* Zn2LaSbO6 in R-3: MACE-MPA-0 (machine-learned potential) volume 14.0 Å³/atom
* YAlTaNbO₈ in P2: MACE-MPA-0 (machine-learned potential) volume 11.9 Å³/atom
* Mg₃PAs in Cmme, -2% biaxial strain parallel to (100): PET-OMAD-S+D3(BJ) (machine-learned potential) volume 20.9 Å³/atom
* PbSnS₂ in Cm: PET-MAD-S 1.6 (machine-learned potential) volume 25.9 Å³/atom